Calculated properties

## CsZn2CrI8 [R-3]
r2SCAN+U+rVV10 results
calculated least direct gap: 0.88 eV
calculated band gap with spin-orbit coupling: 0.63 eV